DFT results

When TiS₃ (Cmcm, orthorhombic) (biaxial ε_∥ = +0.75%, (010) plane) is calculated with PET-MAD-S 1.6+D3(BJ) (machine-learned potential), the minimum optical phonon frequency ω_min at the Γ point (imaginary modes negative) is 70.80 cm^-1. We ran MACE-MPA-0 (machine-learned potential) on Sr₂Nb₂S₇ (Cmc2₁, orthorhombic) (remark: doubtful: it relaxed to a cell whose proportions differ from the given one's by over 8%) and found that its bulk elastic modulus is 42 GPa. We ran MACE-MPA-0 (machine-learned potential) on HfNi₂Si₂ (I4/mmm, tetragonal) and found that its average volume per atom is 13.6 A^3/atom. We ran r2SCAN on Sc₄SnO₈ (C2/m, monoclinic) (at the lattice parameters of Sc₄GeO₈) and found that its calculated band gap is 4.65 eV.